Computed values

Ir4SnSb3 (103) surface (Pmmn, No. 59) by r²SCAN → vacuum work function 4.73 eV
Ni3(Se2O7)(SeO4)2 (Cmcm, No. 63) by r2SCAN+U+rVV10 (remark: the magnetic order is undecided) → net spin moment 0.09 μB/atom
Cd2ZnTeSe2 (11-20) surface (P3m1, No. 156) by r2SCAN+rVV10 → E_surf 0.46 J/m2
ordered WTe0.25S1.75 (11-20) surface (R3m, No. 160) by r2SCAN+D4 → E_surf 1.49 J/m2
CuBe2AlS4 (I-4) by r²SCAN → formation enthalpy -1.08 eV/atom
Ta2PtSe7 (401) surface (C2/m, No. 12) by r2SCAN+rVV10 → vacuum work function 5.33 eV
Y3Nb6C8 (P-31m, No. 162) by r²SCAN → density 6.76 g cm⁻³, cohesive energy 7.13 eV/atom, DOS(E_F) 0.281 per eV per atom
CuNiO2 (I41/amd) by r2SCAN+U → maximum atomic magnetic moment μ_max 1.65 Bohr magnetons, volume magnetization μ_0M 0.00 T, magnetic energy difference ΔE = E_other − E_FM (lowest-energy other order) -86 meV per magnetic atom
Ho5Mn2O12 (C2/m, No. 12) by r2SCAN+U → formation enthalpy -3.29 eV/atom
HoZnPO (R-3m, No. 166) by HSE (remark: 4f levels left out) → calculated electronic band gap 1.93 eV
Ni3ZnC (Pm-3m, No. 221) by r²SCAN → bulk elastic modulus 214 GPa
Ti3V5O16 (Cm, No. 8) by r2SCAN+U → net spin moment 0.21 μB/atom
V3Mo2Re4N8 (P31m, No. 157) by r²SCAN → density 11.52 g cm⁻³, decomposition energy ΔE_d (compound minus competing phases) 37 meV atom⁻¹, cohesive energy 6.15 eV/atom, DOS(E_F) 0.24 per eV per atom
PtSbP (P213, No. 198) by HSE → net spin moment 0.00 μB/atom
Al14Sb17 (R3m, No. 160) by r2SCAN+rVV10 → shear modulus of elasticity 28 GPa, Young's modulus 71 GPa
Y4Pt2N (P4/mmm, No. 123), point defect He_i by r²SCAN → change in the cell's net magnetic moment due to a single helium interstitial 0.15 Bohr magnetons
Ac2ZnO4 (P42/ncm, No. 138) by HSE → volume 15.0 Å^3/atom
Co3Ni (P4/nmm, No. 129) by r²SCAN → volume 10.7 Å^3/atom
Na2Ti2As2O (I4/mmm, No. 139) by r²SCAN → density 4.06 g cm⁻³, decomposition energy ΔE_d (compound minus competing phases) -37 meV atom⁻¹, cohesive energy 4.31 eV/atom
MgSe2 (Pnnm) by r²SCAN → formation enthalpy -0.95 eV/atom
ordered W8.5Mo1.5S19 (Imm2, No. 44) by r2SCAN+rVV10 → density 7.09 g cm⁻³, decomposition energy ΔE_d (compound minus competing phases) 64 meV atom⁻¹, cohesive energy 5.64 eV/atom
K2Sn2O3 (Pmna, No. 53) by HSE → calculated electronic band gap 1.51 eV
Zn2Fe7O12 (I41/amd) by r2SCAN+U → shear modulus of elasticity 71 GPa, Young's modulus 189 GPa
Li3TlTiSe4 (Pnma, No. 62) by HSE → calculated min. direct gap 2.80 eV, calculated SOC-corrected band gap 2.57 eV